LuFe4Al8 (I4/mmm) was studied in DFT (r2SCAN), where its real permittivity ε′ at 633 nm equals 0.12 and its imaginary dielectric function ε<sub>2</sub>(633 nm) equals 17.

Within DFT (r2SCAN), tetragonal Hf<sub>4</sub>Zr<sub>5</sub> (I4/mmm) is found to have a real permittivity ε′ at 633 nm of -5.2 and an imaginary dielectric function ε<sub>2</sub>(633 nm) of 16.

Within DFT (r2SCAN), tetragonal AsMnPd<sub>6</sub> (P4/mmm) is found to have a real permittivity ε′ at 633 nm of -1.6 and an imaginary dielectric function ε<sub>2</sub>(633 nm) of 30.

Within DFT (r2SCAN), C14 Laves phase Fe<sub>2</sub>Nb is found to have a real permittivity ε′ at 633 nm of 1.9 and an imaginary dielectric function ε<sub>2</sub>(633 nm) of 34.

Within DFT (r2SCAN), orthorhombic AuGa<sub>3</sub>Zr<sub>2</sub> (Fmmm) is found to have a real permittivity ε′ at 633 nm of 6.7 and an imaginary dielectric function ε<sub>2</sub>(633 nm) of 20.

Within DFT (r2SCAN), monoclinic C<sub>3</sub>Ti<sub>2</sub>V<sub>2</sub> (C2/m) is found to have a real permittivity ε′ at 633 nm of 1.1 and an imaginary dielectric function ε<sub>2</sub>(633 nm) of 17.

Within DFT (r2SCAN), tetragonal PdSb<sub>5</sub>Ti<sub>10</sub> (I422) is found to have a real permittivity ε′ at 633 nm of -0.24 and an imaginary dielectric function ε<sub>2</sub>(633 nm) of 13.

Within r2SCAN+rVV10, NiPtS4 (C2/m) is found to have a real permittivity ε′ at 633 nm of 7.9 and an imaginary dielectric function ε<sub>2</sub>(633 nm) of 20.

Sr2Zn4In3Ga (P-4m2) was studied in DFT (r2SCAN), where its real permittivity ε′ at 633 nm equals -7.2 and its imaginary dielectric function ε<sub>2</sub>(633 nm) equals 18.

tetragonal CrHf<sub>2</sub>In (P4/mmm) was studied in DFT (r2SCAN), where its real permittivity ε′ at 633 nm equals 15 and its imaginary dielectric function ε<sub>2</sub>(633 nm) equals 24.

SrPd6Ag6 (Immm) was studied in DFT (r2SCAN), where its real permittivity ε′ at 633 nm equals -5.9 and its imaginary dielectric function ε<sub>2</sub>(633 nm) equals 13.

trigonal Ta<sub>4</sub>W<sub>5</sub> (P-3m1) was studied in DFT (r2SCAN), where its real permittivity ε′ at 633 nm equals -0.46 and its imaginary dielectric function ε<sub>2</sub>(633 nm) equals 23.